DFT results

formula, space group, system, functional, remark, result
GdCu8Cd3GaGe3Te4Se12, Pm, -, r2SCAN meta-GGA, -, ρ_calc 5.84 g/cm^3; energy relative to competing phases 53 meV/atom; cohesive energy per atom 3.36 eV atom⁻¹
Mg9Sb2AsN3, P-3m1, -, "HSE06 with spin-orbit coupling where it matters, averaged at 300 K, over all directions", -, avg. m_h* at the HSE06 level 0.41 mₑ
AgGaSi3H2Br2Cl, C2/m, -, "HSE06 with spin-orbit coupling where it matters, at 300 K", -, HSE06 hole DOS mass 1.21 mₑ
TlPa3O8, R-3m, -, HSE06 hybrid DFT, -, theoretical band gap 2.7 eV
Sm2HfN3, Fddd, (010)-oriented surface, r2SCAN meta-GGA, "on (010), with the saddle 0.32 eV below the gas", r2SCAN NH3(g) dissociative chemisorption barrier 0.00 eV
CsLiB2C14, P-6m2, (0001) surface, r2SCAN meta-GGA, -, work function φ 1.2 eV
KBaPtBi, Ama2, -, HSEsol, -, formation enthalpy -0.7 eV atom⁻¹
ordered ZrW0.75Mo1.25, P-6m2, -, r2SCAN meta-GGA, -, magnetic moment per atom 0.0 μB/atom